Simulation summary

Compound, System, Method, Remark, Quadrupole coupling constant of ⁶⁷Zn [MHz], Site spin magnetisation (Voronoi-cell integration) [electrons]
ZnO, "N dopant on an O site (N_O), charge +2, spin 1/2, about Cs symmetry, nucleus: Zn with 2 O at 1.91 Å, 1 N at 1.93 Å and 2 Zn at 2.75 Å, 1.93 Å from the atom with the most spin", r2SCAN on HSE06 geometries, this charge is never the stable one, 46.4, 0.004